Within DFT-HSE06, Y substituting for Ta in A15 Ta3Au (Pm-3n) (1 in 24) is found to have a substitution energy of 0.52 eV.

Cobalt incorporated on the nickel sublattice in Sr2NiSi3 (No. 25) (1 of 4 replaced) was studied in DFT-r2SCAN, where its substitution energy equals 0.86 eV.

Indium incorporated on the zinc sublattice in Mg5ZnO6 (No. 155) (1 of 4 replaced) was studied in AM05 (remark: doubtful: it includes the strain energy of another functional's geometry), where its substitution energy equals 1.80 eV.

Within DFT-HSE06, silver incorporated on the platinum sublattice in LaPtAs (No. 194) (1 of 8 replaced) is found to have a substitution energy of 1.81 eV.

Aluminum incorporated on the cobalt sublattice in CoWP2 (No. 194) (1 of 8 replaced) was studied in DFT-PBEsol, where its substitution energy equals 1.84 eV.

Bismuth incorporated on the antimony sublattice (9-fold site) in BaPd6Sb4 (No. 187) (1 of 12 replaced) was studied in DFT-HSE06, where its substitution energy equals 0.60 eV.

Palladium incorporated on the aluminum sublattice (site 2 of 2) in D022 TaAl3 (No. 139) (1 of 27 replaced) was studied in r2SCAN+D3(BJ) (remark: doubtful), where its substitution energy equals -0.25 eV.

Vanadium incorporated on the molybdenum sublattice (site 1 of 3) in Mo3SnS7Te (No. 156) (1 of 9 replaced) was studied in DFT-r2SCAN (remark: doubtful: it includes the strain energy of another functional's geometry), where its substitution energy equals -0.08 eV.

Fe substituting for W (site 1 of 2) in NbW3Se8 (Imm2) (1 in 6) was studied in rVV10, where its substitution energy equals 0.63 eV.

Within TM, germanium incorporated on the indium sublattice in ZnIn2 (No. 225) (1 of 16 replaced) (remark: doubtful: it includes the strain energy of another functional's geometry) is found to have a substitution energy of 0.34 eV.

Oxygen incorporated on the sulfur sublattice in Ag2HgGeS4 (No. 121) (1 of 16 replaced) was studied in DFT-HSE06 (remark: doubtful: it includes the strain energy of another functional's geometry), where its substitution energy equals -0.54 eV.

Within DFT-HSE06, Cl substituting for F in CsIF6 (R-3) (1 in 18) is found to have a substitution energy of 1.05 eV.